{"formula": "orthorhombic OsCu5", "sg": "Cmmm", "xc": "LDA", "remark": "doubtful: it includes the strain energy of another functional's geometry", "E_f [eV/atom]": 0.29}
{"formula": "LaGaOTe2", "sg": "Pca21", "xc": "PBEsol", "E_f [eV/atom]": -1.61}
{"formula": "hexagonal SrAgAuAl3", "sg": "P63/mmc", "xc": "PBEsol", "E_f [eV/atom]": -0.44}
{"formula": "tetragonal Y4ZrCu", "sg": "P4/mmm", "xc": "vdW-DF2", "E_f [eV/atom]": -0.07}